compound, system, functional, remark, energy of the crystal that it was cut from relative to the bulk monoclinic (P21/c) phase [meV per cation]
vacuum-separated ZrO2 (011) slab containing 5 cation planes and constructed from the non-centrosymmetric orthorhombic structure (space group Pca2_1), "without surface passivation, polar axis along [001]", LDA on r2SCAN+rVV10 geometries, not checked against measurements, 40.1
vacuum-separated HfO2 (011) slab containing 8 cation planes and constructed from the non-centrosymmetric orthorhombic structure (space group Pca2_1), "polar axis along c, 1 HF adsorbed on each surface per 37 Å² cell", r2SCAN+rVV10, not checked against measurements, 44.8